Calculated properties

Crystal & Case & Method & Remark & Result \\
\hline
cleavage of the Si–Si bond in the Si cluster model Si(SiH$_{3}$)(OH)$_{2}$-SiH$_{3}$ by aqueous OH⁻ & etchant 1 mol dm⁻³, 1 additional explicit solvent water, associative mechanism & r2SCAN-D4/SMD//B3LYP-D4 & this method missed its lab check; with so few waters the barrier may be far off & Gibbs energy barrier at 25 °C (largest rise from the reactants or any minimum reached first) 43.6 kJ/mol; log10 of the Eyring rate per bond in s⁻¹ (25 °C, 1 mol/L of etchant) 5.2 \\
reaction of HF with Ge(OH)–OGeOH (model compound for GeO) that cleaves the Ge–O linkage in aqueous solution & with 3 extra explicit water molecules and 1 M etchant, via an associative route & ωB97M-V/C-PCM//B3LYP-D4 & this method missed its lab check; rough, as its top isn't a saddle & Gibbs energy barrier at 25 °C (largest rise from the reactants or any minimum reached first) 29.3 kJ/mol; log10 of the Eyring rate per bond in s⁻¹ (25 °C, 1 mol/L of etchant) 7.7 \\
aqueous oxidation of the Si-H bond of Si-H at a corner of a ten-atom cage cut from silicon and capped with H, as on a (111) face (a cluster model of silicon) by H2O2 with HCl & one-step oxidation by 1 molar preassociated etchant with 3 added explicit waters & r2SCAN-D4/SMD//B3LYP-D4 & this method missed its lab check; B3LYP-D4 and ωB97M-V disagree, so the saddle may be misplaced & Gibbs energy barrier at 25 °C (largest rise from the reactants or any minimum reached first) 81.0 kJ/mol; log10 of the Eyring rate per bond in s⁻¹ (25 °C, 1 mol/L of preassociated etchant) -1.4 \\
Hf–N bond cleavage in HfF$_{3}$-NH$_{2}$ (a cluster model of an oxidized hafnium nitride surface) by HCl in aqueous solution & reactants plus 3 explicit H2O, preformed etchant complex conc. 1 M, incoming group attaches to the metal first & r2SCAN-D4/SMD//B3LYP-D4 & this method missed its lab check; the metal has fewer neighbors than in many solids, so may react far more easily than its film; the metal may hold too few waters; ωB97M-V's barriers on metals are below measured ones & Gibbs energy barrier at 25 °C (largest rise from the reactants or any minimum reached first) 44.9 kJ/mol; log10 of the Eyring rate per bond in s⁻¹ (25 °C, 1 mol/L of preassociated etchant) 4.9 \\
the aqueous cleavage of the Si-O bond of Si(OH)F2-OSiH3 (a cluster model of SiO2) by acid hydrolysis with H3O⁺ & 1 further explicit water, etchant at 1 mol/L, associative path & ωB97M-V/C-PCM//B3LYP-D4 & this method missed its lab check; with so few waters the barrier may be far off & Gibbs energy barrier at 25 °C (largest rise from the reactants or any minimum reached first) 104.3 kJ/mol; log10 of the Eyring rate per bond in s⁻¹ (25 °C, 1 mol/L of etchant) -5.5 \\
the aqueous oxidation of the In-As bond of In(OH)2(H2O)-AsH2 (a cluster model of InAs) by H2O2 & 2 further explicit waters, etchant at 1 mol/L, multistep oxidation & ωB97M-V/SMD//B3LYP-D4 & this method missed its lab check; probably too high, as this functional overestimates saddles with a long O-O bond; the metal has fewer neighbors than in many solids, so may react far more easily than its film; the metal may hold too few waters; ωB97M-V's barriers on metals are below measured ones & Gibbs energy barrier at 25 °C (largest rise from the reactants or any minimum reached first) 125.4 kJ/mol; log10 of the Eyring rate per bond in s⁻¹ (25 °C, 1 mol/L of etchant) -9.2 \\
Ge-Ge bond cleavage by HF in the germanium cluster model GeH$_{2}$(GeH$_{3}$)-GeH$_{3}$ in water & no extra explicit waters, [etchant] = 1 mol/L, direct path with no adduct formed & PBE0-D3(BJ)/SMD//B3LYP-D4 & this method missed its lab check; ωB97M-V's barriers for Ge and SiGe are far above those from measured etch rates & Gibbs energy barrier at 25 °C (largest rise from the reactants or any minimum reached first) 193.9 kJ/mol; log10 of the Eyring rate per bond in s⁻¹ (25 °C, 1 mol/L of etchant) -21.2 \\
aqueous cleavage of the Ge-O bond of Ge(GeH3)3-OH (a cluster model of germanium) by water & 3 additional explicit water molecules, pure water, associative mechanism & PBE0-D3(BJ)/SMD//B3LYP-D4 & this method missed its lab check & Gibbs energy barrier at 25 °C (largest rise from the reactants or any minimum reached first) 107.8 kJ/mol; log10 of the Eyring rate per bond in s⁻¹ (25 °C, in pure water) -6.1 \\